First-principles data

Within HSE06, Ba2SO in Cc (remark: doubtful: two programs disagree under PBEsol) is found to have an energy relative to the ordered Pnnm structure of -25.65 meV/atom.